Calculated properties

binary-encounter-Bethe (BEB) theory on G0W0 levels//ωB97X-D3(BJ) predicts that gaseous Ga(NCO)2 (name: bis(isocyanato)gallium) (remark: not checked against measurements) has a total electron impact ionisation cross-section at 70 eV of 11.9 Å², a total electron impact ionisation cross-section at 100 eV of 12.1 Å², a total electron impact ionisation cross-section at 200 eV of 10.4 Å², a total electron impact ionisation cross-section at 500 eV of 6.62 Å² and a total electron impact ionisation cross-section at 1000 eV of 4.19 Å². binary-encounter-Bethe (BEB) theory on G0W0 levels//ωB97X-D3(BJ) predicts that gaseous Mn(OH)(acac) (name: (acetylacetonato)(hydroxo)manganese) (remark: not checked against measurements) has a total electron impact ionisation cross-section at 70 eV of 21.0 Å², a total electron impact ionisation cross-section at 100 eV of 21.1 Å², a total electron impact ionisation cross-section at 200 eV of 17.7 Å², a total electron impact ionisation cross-section at 500 eV of 11.0 Å² and a total electron impact ionisation cross-section at 1000 eV of 6.79 Å². binary-encounter-Bethe (BEB) theory on G0W0 levels//ωB97X-D3(BJ) gives gaseous InCpCl2 (name: dichloro(cyclopentadienyl)indium) (remark: not checked against measurements) a total electron impact ionisation cross-section at 70 eV of 22.6 Å², a total electron impact ionisation cross-section at 100 eV of 21.9 Å², a total electron impact ionisation cross-section at 200 eV of 17.3 Å², a total electron impact ionisation cross-section at 500 eV of 10.2 Å² and a total electron impact ionisation cross-section at 1000 eV of 6.23 Å². binary-encounter-Bethe (BEB) theory on G0W0 levels//ωB97X-D3(BJ) gives gaseous SnClI2 (name: chlorodiiodotin) (remark: not checked against measurements) a total electron impact ionisation cross-section at 70 eV of 18.2 Å², a total electron impact ionisation cross-section at 100 eV of 16.6 Å², a total electron impact ionisation cross-section at 200 eV of 12.0 Å², a total electron impact ionisation cross-section at 500 eV of 6.56 Å² and a total electron impact ionisation cross-section at 1000 eV of 3.85 Å². binary-encounter-Bethe (BEB) theory on G0W0 levels//ωB97X-D3(BJ) gives gaseous Co(EtCp)F (name: (ethylcyclopentadienyl)fluorocobalt) (remark: not checked against measurements) a total electron impact ionisation cross-section at 70 eV of 20.9 Å², a total electron impact ionisation cross-section at 100 eV of 21.0 Å², a total electron impact ionisation cross-section at 200 eV of 17.7 Å², a total electron impact ionisation cross-section at 500 eV of 11.0 Å² and a total electron impact ionisation cross-section at 1000 eV of 6.83 Å². binary-encounter-Bethe (BEB) theory on G0W0 levels//ωB97X-D3(BJ) gives gaseous SiF3(iPr-amd) (name: (N,N'-diisopropylacetamidinato)trifluorosilane) (remark: not checked against measurements) a total electron impact ionisation cross-section at 70 eV of 30.8 Å², a total electron impact ionisation cross-section at 100 eV of 30.8 Å², a total electron impact ionisation cross-section at 200 eV of 25.5 Å², a total electron impact ionisation cross-section at 500 eV of 15.4 Å² and a total electron impact ionisation cross-section at 1000 eV of 9.46 Å². binary-encounter-Bethe (BEB) theory on G0W0 levels//ωB97X-D3(BJ) gives gaseous GeMe(NH2) (name: amido(methyl)germanium) (remark: not checked against measurements) a total electron impact ionisation cross-section at 70 eV of 10.1 Å², a total electron impact ionisation cross-section at 100 eV of 9.58 Å², a total electron impact ionisation cross-section at 200 eV of 7.31 Å², a total electron impact ionisation cross-section at 500 eV of 4.16 Å² and a total electron impact ionisation cross-section at 1000 eV of 2.49 Å². binary-encounter-Bethe (BEB) theory on G0W0 levels//ωB97X-D3(BJ) gives gaseous FeCl (name: iron monochloride) (remark: not checked against measurements; a ground state's spin is unsure) a total electron impact ionisation cross-section at 70 eV of 7.49 Å², a total electron impact ionisation cross-section at 100 eV of 7.26 Å², a total electron impact ionisation cross-section at 200 eV of 5.90 Å², a total electron impact ionisation cross-section at 500 eV of 3.64 Å² and a total electron impact ionisation cross-section at 1000 eV of 2.27 Å². binary-encounter-Bethe (BEB) theory on G0W0 levels//ωB97X-D3(BJ) predicts that gaseous ZnMe(SiMe3) (name: methyl(trimethylsilyl)zinc) (remark: not checked against measurements) has a total electron impact ionisation cross-section at 70 eV of 20.0 Å², a total electron impact ionisation cross-section at 100 eV of 19.3 Å², a total electron impact ionisation cross-section at 200 eV of 15.4 Å², a total electron impact ionisation cross-section at 500 eV of 9.24 Å² and a total electron impact ionisation cross-section at 1000 eV of 5.71 Å². binary-encounter-Bethe (BEB) theory on G0W0 levels//ωB97X-D3(BJ) predicts that gaseous Ti(SiH3)4 (name: tetrakis(silyl)titanium) (remark: not checked against measurements) has a total electron impact ionisation cross-section at 70 eV of 23.6 Å², a total electron impact ionisation cross-section at 100 eV of 21.9 Å², a total electron impact ionisation cross-section at 200 eV of 16.2 Å², a total electron impact ionisation cross-section at 500 eV of 9.01 Å² and a total electron impact ionisation cross-section at 1000 eV of 5.34 Å². binary-encounter-Bethe (BEB) theory on G0W0 levels//ωB97X-D3(BJ) predicts that gaseous GaCl2(StBu) (name: (tert-butanethiolato)dichlorogallium) (remark: not checked against measurements) has a total electron impact ionisation cross-section at 70 eV of 24.4 Å², a total electron impact ionisation cross-section at 100 eV of 23.5 Å², a total electron impact ionisation cross-section at 200 eV of 18.5 Å², a total electron impact ionisation cross-section at 500 eV of 10.9 Å² and a total electron impact ionisation cross-section at 1000 eV of 6.70 Å². binary-encounter-Bethe (BEB) theory on G0W0 levels//ωB97X-D3(BJ) predicts that gaseous Cu(acac)2 (name: bis(acetylacetonato)copper) (remark: not checked against measurements) has a total electron impact ionisation cross-section at 70 eV of 34.1 Å², a total electron impact ionisation cross-section at 100 eV of 34.2 Å², a total electron impact ionisation cross-section at 200 eV of 28.8 Å², a total electron impact ionisation cross-section at 500 eV of 17.9 Å² and a total electron impact ionisation cross-section at 1000 eV of 11.1 Å².